the gas-phase dissociative electron attachment e⁻ + AsCl2(OtBu) → AsCl2⁻ + OtBu by PBE0-D3(BJ)//ωB97X-D3(BJ) (remark: not checked against measurements; a ground state's spin is unsure) -> reaction threshold energy from thermochemistry at 0 K 1.32 eV
a-HfO2/a-SiO2 interface with a nearby oxygen vacancy, 2.7 Å into the amorphous HfO2 from interface 1, total charge 0, reaction: the O vacancy + H2 → 2 H on its cations by r2SCAN meta-GGA (remark: one path at one site in one model; only H's modes are counted, with one too many at the saddle; not checked against measurements) -> zero-point energy correction to the forward activation energy, with hydrogen -0.051 eV, zero-point energy correction to the forward activation energy, with deuterium -0.036 eV, change in reverse barrier height due to zero-point energy, H case -0.038 eV, ZPVE correction to the reverse reaction barrier with D -0.027 eV, ZPE correction to the reaction energy (H) -0.013 eV, ZPE correction to ΔE_rxn with D in place of H -0.009 eV
bare Si(100), with buckled dimers (p(2×2)), Cl atom (bonded to Al, and to Si of the surface) of intact adsorbed AlMe2Cl, coverage 0.85 per nm² by r²SCAN ΔSCF on r²SCAN+rVV10 geometries (remark: its lab check passed, but had no case like this; partly dissociated, with a bond stretched by over 18%; at best metastable, as a reacted form is lower) -> Cl 2p3/2 XPS binding energy referred to the vacuum level of the surface before adsorption and calibrated to a single measured peak 204.60 eV
Al7BN8 [Cm, monoclinic], antimony incorporated on the aluminum sublattice, ordered compound, not a random alloy, Wyckoff site 4b, 4 × N at d_avg = 1.90 Å by HSE06 hybrid DFT (remark: the host's gap may be too narrow) -> ε(2-/0) − E_v 4.42 eV, E_c − ε(2-/0) 0.64 eV